Simulation summary

formula & symmetry & system & theory & distance between the Ce-O neighbours that the load stretches most (at 0% shear strain) [Å] & distance between the Ce-O neighbours that the load stretches most (at 1.4% shear strain) [Å] & distance between the Ce-O neighbours that the load stretches most (at 3.5% shear strain) [Å] & distance between the Ce-O neighbours that the load stretches most (at 7% shear strain) [Å] & distance between the Ce-O neighbours that the load stretches most (at 10.5% shear strain) [Å] & distance between the Ce-O neighbours that the load stretches most (at 14% shear strain) [Å] \\
\hline
cubic CeO2 & Fm-3m & CaF2-type, under pure shear stress on (001) along [100] & DFT-r2SCAN & 2.356 & 2.366 & 2.382 & 2.410 & 2.441 & 2.474 \\